First-principles data

Formula	Space group	Method	Result
Zr2Cu2Si2AsP	P4mm	DFT (r2SCAN)	unscreened plasma energy of free electrons 3.26 eV; least unscreened plasma energy over polarisations 2.13 eV; lowest plasmon 18.56 eV; sunlight absorbed by an opaque piece 49 %; daylight through a 10 nm film 24 %; width of hyperbolic range 0.00 eV
Mg4NiIn	C2/c	DFT (r2SCAN)	unscreened plasma energy of free electrons 4.69 eV; least unscreened plasma energy over polarisations 4.16 eV; lowest plasmon 11.27 eV; plasmonic quality −ε1/ε2 at 633 nm 0.67; sunlight absorbed by an opaque piece 26 %; daylight through a 10 nm film 18 %
Ca5CdPb3	P6_3/mcm	DFT (r2SCAN)	unscreened plasma energy of free electrons 2.66 eV; least unscreened plasma energy over polarisations 2.00 eV; lowest plasmon 11.38 eV; sunlight absorbed by an opaque piece 46 %; daylight through a 10 nm film 24 %; width of hyperbolic range 0.00 eV
Y2AuB2	Cmmm	DFT (r2SCAN)	unscreened plasma energy of free electrons 5.51 eV; least unscreened plasma energy over polarisations 4.36 eV; lowest plasmon 14.70 eV; plasmonic quality −ε1/ε2 at 633 nm 0.51; sunlight absorbed by an opaque piece 40 %; daylight through a 10 nm film 50 %
LaCeRu2Sn2	Cm	DFT (r2SCAN)	unscreened plasma energy of free electrons 2.22 eV; least unscreened plasma energy over polarisations 1.39 eV; lowest plasmon 13.48 eV; sunlight absorbed by an opaque piece 49 %; daylight through a 10 nm film 25 %; width of hyperbolic range 0.00 eV
Y2Rh5InSi2	P4/mbm	DFT (r2SCAN)	unscreened plasma energy of free electrons 3.43 eV; least unscreened plasma energy over polarisations 1.88 eV; lowest plasmon 17.58 eV; plasmonic quality −ε1/ε2 at 633 nm 0.02; sunlight absorbed by an opaque piece 45 %; daylight through a 10 nm film 29 %
ZnGa12Al6	R-3	DFT (r2SCAN)	unscreened plasma energy of free electrons 6.36 eV; least unscreened plasma energy over polarisations 6.17 eV; lowest plasmon 14.07 eV; plasmonic quality −ε1/ε2 at 633 nm 1.4; sunlight absorbed by an opaque piece 16 %; daylight through a 10 nm film 13 %
Y4GeAsTe2	P2/m	r²SCAN+rVV10	unscreened plasma energy of free electrons 3.48 eV; least unscreened plasma energy over polarisations 3.15 eV; lowest plasmon 0.99 eV; width of clear window above plasmon 0.04 eV; sunlight absorbed by an opaque piece 64 %; daylight through a 10 nm film 44 %
Hf3Pd12Al	P4/mmm	DFT (r2SCAN)	unscreened plasma energy of free electrons 2.59 eV; least unscreened plasma energy over polarisations 1.76 eV; lowest plasmon 9.66 eV; sunlight absorbed by an opaque piece 45 %; daylight through a 10 nm film 10 %; width of hyperbolic range 0.00 eV
Y5BiSb4	Immm	r²SCAN+rVV10	unscreened plasma energy of free electrons 2.22 eV; lowest plasmon 14.96 eV; sunlight absorbed by an opaque piece 60 %; daylight through a 10 nm film 35 %; width of hyperbolic range 0.00 eV; mean interband ε2 from 800 to 2500 nm 8.3
CaNi5Sb3	Cmcm	DFT (r2SCAN)	unscreened plasma energy of free electrons 2.78 eV; least unscreened plasma energy over polarisations 2.41 eV; lowest plasmon 15.56 eV; plasmonic quality −ε1/ε2 at 633 nm 0.42; sunlight absorbed by an opaque piece 43 %; daylight through a 10 nm film 37 %
Sr2Cu4GeP3	P-4m2	DFT (r2SCAN)	unscreened plasma energy of free electrons 2.87 eV; least unscreened plasma energy over polarisations 2.00 eV; lowest plasmon 15.02 eV; sunlight absorbed by an opaque piece 50 %; daylight through a 10 nm film 56 %; width of hyperbolic range 0.05 eV
FeRh5Ga2	I4/mmm	DFT (r2SCAN)	unscreened plasma energy of free electrons 4.04 eV; plasmonic quality −ε1/ε2 at 633 nm 0.21; sunlight absorbed by an opaque piece 33 %; daylight through a 10 nm film 14 %; width of hyperbolic range 0.00 eV; mean interband ε2 from 800 to 2500 nm 58
La2YScBi4	P2/m	r²SCAN+rVV10	unscreened plasma energy of free electrons 1.72 eV; least unscreened plasma energy over polarisations 1.66 eV; lowest plasmon 13.37 eV; sunlight absorbed by an opaque piece 57 %; daylight through a 10 nm film 32 %; width of hyperbolic range 0.00 eV
Zr2RhIr	Cmcm	DFT (r2SCAN)	unscreened plasma energy of free electrons 4.07 eV; least unscreened plasma energy over polarisations 2.43 eV; lowest plasmon 13.02 eV; sunlight absorbed by an opaque piece 44 %; daylight through a 10 nm film 23 %; width of hyperbolic range 0.00 eV
Sr2Cu2In3	C2/m	DFT (r2SCAN)	unscreened plasma energy of free electrons 4.34 eV; least unscreened plasma energy over polarisations 3.49 eV; lowest plasmon 10.61 eV; plasmonic quality −ε1/ε2 at 633 nm 0.71; sunlight absorbed by an opaque piece 37 %; daylight through a 10 nm film 32 %
Li2Ca2Ta3O10	I4/mmm	DFT (r2SCAN)	unscreened plasma energy of free electrons 2.54 eV; least unscreened plasma energy over polarisations 0.18 eV; lowest plasmon 1.70 eV; width of clear window above plasmon 3.17 eV; sunlight absorbed by an opaque piece 70 %; daylight through a 10 nm film 97 %
SrMg3Ir	Pm-3m	DFT (r2SCAN)	unscreened plasma energy of free electrons 4.74 eV; lowest plasmon 9.45 eV; sunlight absorbed by an opaque piece 51 %; daylight through a 10 nm film 36 %; mean interband ε2 from 800 to 2500 nm 5.5
TiNi4P2	P4_2/mnm	DFT (r2SCAN)	unscreened plasma energy of free electrons 3.08 eV; least unscreened plasma energy over polarisations 2.87 eV; lowest plasmon 20.06 eV; plasmonic quality −ε1/ε2 at 633 nm 0.01; sunlight absorbed by an opaque piece 43 %; daylight through a 10 nm film 28 %
La2ScCu3Ge4	P-4m2	DFT (r2SCAN)	unscreened plasma energy of free electrons 2.57 eV; least unscreened plasma energy over polarisations 0.99 eV; lowest plasmon 14.28 eV; sunlight absorbed by an opaque piece 47 %; daylight through a 10 nm film 21 %; width of hyperbolic range 0.20 eV
Fe3Co5	R-3m	DFT (r2SCAN)	unscreened plasma energy of free electrons 7.17 eV; lowest plasmon 8.81 eV; plasmonic quality −ε1/ε2 at 633 nm 0.14; sunlight absorbed by an opaque piece 35 %; daylight through a 10 nm film 27 %; width of hyperbolic range 0.00 eV
Ti2NiC	Cmcm	DFT (r2SCAN)	unscreened plasma energy of free electrons 4.19 eV; least unscreened plasma energy over polarisations 1.73 eV; lowest plasmon 11.62 eV; sunlight absorbed by an opaque piece 47 %; daylight through a 10 nm film 21 %; width of hyperbolic range 0.07 eV
TiNbO4	Cmmm	r²SCAN+U	unscreened plasma energy of free electrons 2.53 eV; least unscreened plasma energy over polarisations 2.11 eV; lowest plasmon 1.57 eV; width of clear window above plasmon 2.22 eV; sunlight absorbed by an opaque piece 76 %; daylight through a 10 nm film 91 %
Ni7Si3	C2/m	DFT (r2SCAN)	unscreened plasma energy of free electrons 3.84 eV; least unscreened plasma energy over polarisations 3.18 eV; lowest plasmon 20.79 eV; plasmonic quality −ε1/ε2 at 633 nm 0.20; sunlight absorbed by an opaque piece 41 %; daylight through a 10 nm film 27 %
HfNb3Al2C2	P3m1	DFT (r2SCAN)	unscreened plasma energy of free electrons 3.68 eV; least unscreened plasma energy over polarisations 2.16 eV; lowest plasmon 19.11 eV; sunlight absorbed by an opaque piece 48 %; daylight through a 10 nm film 28 %; width of hyperbolic range 0.00 eV
Zr5AuSb3	P6_3/mcm	DFT (r2SCAN)	unscreened plasma energy of free electrons 2.76 eV; least unscreened plasma energy over polarisations 2.17 eV; lowest plasmon 16.30 eV; sunlight absorbed by an opaque piece 46 %; daylight through a 10 nm film 28 %; width of hyperbolic range 0.00 eV
PaC2	I4/mmm	DFT (r2SCAN)	unscreened plasma energy of free electrons 5.59 eV; least unscreened plasma energy over polarisations 4.73 eV; lowest plasmon 19.38 eV; sunlight absorbed by an opaque piece 45 %; daylight through a 10 nm film 43 %; width of hyperbolic range 0.00 eV
ScAu3Al	C2/m	DFT (r2SCAN)	unscreened plasma energy of free electrons 4.49 eV; least unscreened plasma energy over polarisations 2.87 eV; lowest plasmon 11.79 eV; plasmonic quality −ε1/ε2 at 633 nm 0.08; sunlight absorbed by an opaque piece 40 %; daylight through a 10 nm film 21 %
Mn3Co3Si2	R3m	DFT (r2SCAN)	unscreened plasma energy of free electrons 2.83 eV; least unscreened plasma energy over polarisations 2.09 eV; lowest plasmon 21.00 eV; sunlight absorbed by an opaque piece 50 %; daylight through a 10 nm film 20 %; width of hyperbolic range 0.00 eV
LaCoAl	C2/m	DFT (r2SCAN)	unscreened plasma energy of free electrons 2.75 eV; least unscreened plasma energy over polarisations 2.18 eV; lowest plasmon 14.25 eV; sunlight absorbed by an opaque piece 46 %; daylight through a 10 nm film 23 %; width of hyperbolic range 0.00 eV
ScNiPtSn	F-43m	DFT (r2SCAN)	unscreened plasma energy of free electrons 4.56 eV; lowest plasmon 13.63 eV; plasmonic quality −ε1/ε2 at 633 nm 0.06; sunlight absorbed by an opaque piece 46 %; daylight through a 10 nm film 34 %; mean interband ε2 from 800 to 2500 nm 27
CaYCuAg	F-43m	DFT (r2SCAN)	unscreened plasma energy of free electrons 5.55 eV; lowest plasmon 11.02 eV; plasmonic quality −ε1/ε2 at 633 nm 0.28; sunlight absorbed by an opaque piece 35 %; daylight through a 10 nm film 49 %; mean interband ε2 from 800 to 2500 nm 14